* the reaction Al(Me-amd)Cl2* → AlCl2* + Me-amd* on Al/Cu-terminated θ-CuAl2(101), Me-amd: N,N'-dimethylacetamidinate: harmonic transition-state theory on r2SCAN+rVV10//rev-vdW-DF2 (remark: the same calculation in rev-vdW-DF2 missed its lab check on barriers; a lower minimum than the products' lies just after the saddle) log10 of the backward rate constant in site⁻¹ s⁻¹ at 300 °C and unit coverages 13.1
* isolated slab with 8 metal-atom layers built from bulk ferroelectric Pca21 ZrO2 in the (101) orientation, polarization along c, fluorine substituted for oxygen 2:1 on both surfaces, 3 O replaced per surface per 37 Å² cell: r2SCAN+rVV10 (remark: not checked against measurements; includes the effect of the field from its faces' net charge; it may have no barrier to the lower form; only metastable) slab excess energy over the bulk crystal and isolated HF and H2O at 0 K, divided by the combined area of both faces -0.901 J m-2, energy above the monoclinic bulk (space group P21/c), with HF and H2O referenced to the free molecules at 0 K -226.0 meV per cation
* Nb at the fcc Cu Σ5 (310)[001] symmetric tilt GB, 1 solute atom per 0.81 nm²: PBEsol (remark: the same calculation in r2SCAN missed its lab check) E_seg,min (from a bulk Cu substitutional site, negative if bound) -1.20 eV
* Be/Sb co-substituted rutile TiO2 (1 Be and 2 Sb per 16 f.u., each replacing one Ti), lowest-energy configuration found, relaxed to zero stress, space group P1, parent rutile axes with a ≤ b: r2SCAN+rVV10 (remark: this method missed its lab check; the rutile cell is partly reconstructed; the rutile cell can't hold a distortion that may lower it; the cell is polar, so this may be a frozen ferroelectric's response; undoped rutile TiO2 comes out much too soft) soft-mode frequency along the a axis 80 cm⁻¹, soft phonon frequency for polarization along b 80 cm⁻¹, soft-mode frequency along the c axis 77 cm⁻¹, soft-mode share of the a-axis lattice permittivity 0.34, fractional soft-mode contribution to ε_ion along b 0.13, fractional soft-mode contribution to ε_ion along c 0.46